Simulation summary

Q: What does DFT (r2SCAN) give for As-site Sb at the 90° Ga-core Shockley partial in gallium(III) arsenide in F-43m, no. 216 (Burgers vector 1/6⟨112⟩, line along ⟨110⟩, glide plane (111), core structure: glide set, with the double-period reconstruction, one defect per 16.0 Å of line) (remark: this method missed its lab check in Si)?
A: The defect–dislocation binding energy for q = 0, positive for attraction is 0.42 eV.

Task: estimate the HSE06 on r2SCAN geometries result for N on Si's site at the perfect 60° dislocation in Si in Fd-3m (Burgers vector 1/2⟨110⟩, line along ⟨110⟩, glide plane (111), core structure: glide set, with a 5/7 ring and its core atoms paired along the line, one defect per 15.4 Å of line) (remark: the same calculation in r2SCAN missed its lab check).
Answer: defect–dislocation binding energy at E_F = E_V + 0.23 eV, positive for attraction 2.02 eV and defect–dislocation binding energy at E_F = E_V + 0.73 eV, positive for attraction 2.18 eV

Q: What does DFT (r2SCAN) give for substitutional Sn on the Si site at the Si-core vacancy-type Frank partial in silicon carbide in P63mc, no. 186 (4H polytype, b = 1/4[0001], line direction ⟨11-20⟩, fault plane (0001), lowest-energy core found, one defect every 12.3 Å along the line) (remark: this method missed its lab check in Si)?
A: The defect–dislocation binding energy at E_F = E_V + 0.57 eV, positive for attraction is 1.38 eV and the defect–dislocation binding energy at E_F = E_V + 1.74 eV, positive for attraction is 1.38 eV.

Task: estimate the DFT (r2SCAN) result for Ni_i at the Ga-terminated core of the 90° Shockley partial in gallium(III) phosphide in F-43m, no. 216 (Burgers vector 1/6⟨112⟩, line along ⟨110⟩, glide plane (111), core structure: glide set, with the double-period reconstruction, one defect per 15.4 Å of line) (remark: this method missed its lab check in Si; includes the potential of a charged line, which depends on the cell).
Answer: defect–dislocation binding energy at E_F = E_V + 0.45 eV, positive for attraction 1.38 eV and defect–dislocation binding energy at E_F = E_V + 1.27 eV, positive for attraction 0.58 eV

Task: estimate the dielectric-dependent r2SCAN hybrid on r2SCAN geometries result for substitutional Fe on the Ge site at the 90° Shockley partial dislocation in germanium in Fd-3m, no. 227 (Burgers vector 1/6⟨112⟩, line along ⟨110⟩, glide plane (111), core structure: glide set, with the double-period reconstruction, one defect per 16.1 Å of line) (remark: the same calculation in r2SCAN missed its lab check in Si; an electronic state is unsure).
Answer: defect–dislocation binding energy for q = -1, positive for attraction 0.66 eV